EuMg2Au2 (space group I4/mmm) by MACE-MPA-0 (machine-learned potential) → elastic constant C44 22.96 GPa, Poisson's ratio (Hill average) 0.350
GaPbIO6 (space group P312) by MACE-MPA-0 (machine-learned potential) → elastic constant C44 35.90 GPa, Poisson's ratio (Hill average) 0.288, longitudinal speed of sound in a polycrystal 4.650 km/s, transverse speed of sound in a polycrystal 2.538 km/s, elastic Debye temperature 344.8 K
MgIn2HfO6 (space group R-3) by PBEsol (remark: doubtful: the cells may differ in a second way, such as a distortion that only some of them made, so their differences needn't come from the stated change) → elastic constant C44 70.57 GPa
RuCuAl2 (space group P4/mmm) by PET-OMat-S (machine-learned potential) → elastic constant C44 99.36 GPa, Poisson's ratio (Hill average) 0.263, longitudinal speed of sound in a polycrystal 6.309 km/s, transverse speed of sound in a polycrystal 3.576 km/s, elastic Debye temperature 498.2 K
Sr2RhH5 (space group I4mm) by MACE-MPA-0 (machine-learned potential) → elastic constant C44 24.74 GPa, Poisson's ratio (Hill average) 0.249, longitudinal speed of sound in a polycrystal 4.399 km/s, transverse speed of sound in a polycrystal 2.544 km/s, elastic Debye temperature 348.5 K
Na2AgAsS4 (space group I-4) by PET-MAD-S 1.6 (machine-learned potential) → elastic constant C44 11.62 GPa, Poisson's ratio (Hill average) 0.349, longitudinal speed of sound in a polycrystal 3.806 km/s, transverse speed of sound in a polycrystal 1.831 km/s, elastic Debye temperature 215.0 K
Ag7Al (space group I4/mmm) by PET-OMAD-S (machine-learned potential) → elastic constant C44 50.60 GPa, Poisson's ratio (Hill average) 0.347, longitudinal speed of sound in a polycrystal 4.066 km/s, transverse speed of sound in a polycrystal 1.970 km/s, elastic Debye temperature 259.4 K
Mg2Ag3Cd3 (space group P-6m2) by PET-OMAD-S (machine-learned potential) → elastic constant C44 38.35 GPa, Poisson's ratio (Hill average) 0.290, longitudinal speed of sound in a polycrystal 3.877 km/s, transverse speed of sound in a polycrystal 2.107 km/s, elastic Debye temperature 265.3 K
LaFeCN (space group P4/nmm) by PET-OMat-S (machine-learned potential) → elastic constant C44 57.80 GPa, Poisson's ratio (Hill average) 0.323, longitudinal speed of sound in a polycrystal 5.875 km/s, transverse speed of sound in a polycrystal 3.004 km/s, elastic Debye temperature 434.8 K
Cd3NbAu4 (space group P4/mmm), in the Mg3NbAu4 lattice by PET-MAD-S 1.6 (machine-learned potential) → elastic constant C44 72.30 GPa, Poisson's ratio (Hill average) 0.419, longitudinal speed of sound in a polycrystal 3.567 km/s, transverse speed of sound in a polycrystal 1.332 km/s, elastic Debye temperature 173.6 K
IrNi4 (space group I4/mmm) by SevenNet-l3i5 (machine-learned potential) → elastic constant C44 124.5 GPa, Poisson's ratio (Hill average) 0.328, longitudinal speed of sound in a polycrystal 5.183 km/s, transverse speed of sound in a polycrystal 2.620 km/s, elastic Debye temperature 384.6 K
K2MgBr2Cl2 (space group I4/mmm) by PET-MAD-S 1.6 (machine-learned potential) → elastic constant C44 8.80 GPa, Poisson's ratio (Hill average) 0.269, longitudinal speed of sound in a polycrystal 3.843 km/s, transverse speed of sound in a polycrystal 2.160 km/s, elastic Debye temperature 233.0 K
AgPd2Zn (space group Fm-3m), starting from the Fm-3m structure by LDA → elastic constant C44 76.70 GPa, Poisson's ratio (Hill average) 0.420
Rb2CuAuC4 (space group P4/mmm) by PET-MAD-S 1.6+D3(BJ) (machine-learned potential) → elastic constant C44 0.85 GPa, Poisson's ratio (Hill average) 0.303
ordered Hf0.5Zr0.5TiVRu (space group P-4m2), in the HfZrTi2Mn2Ru2 lattice by r2SCAN (remark: doubtful) → elastic constant C44 75.57 GPa, Poisson's ratio (Hill average) 0.315, longitudinal speed of sound in a polycrystal 5.856 km/s, transverse speed of sound in a polycrystal 3.042 km/s, elastic Debye temperature 407.3 K
MgCd5S4Te2 (space group P3m1) by PBEsol → elastic constant C44 12.04 GPa, Poisson's ratio (Hill average) 0.373, longitudinal speed of sound in a polycrystal 3.805 km/s, transverse speed of sound in a polycrystal 1.714 km/s, elastic Debye temperature 190.8 K